| Compound | Space group | Functional | Electron effective mass [electron masses] |
|---|---|---|---|
| Sr₃Sc₄O₉ | R3 | SOGGA | 0.65 |
| Sc₂Se₃ (scandium(III) selenide) | Pnma | SCAN | 0.55 |
| K₂PtTe₂ | Cmc2₁ | LDA | 0.47 |
| BaSrCa₂Sn₂ | Pmn2₁ | r²SCAN | 0.25 |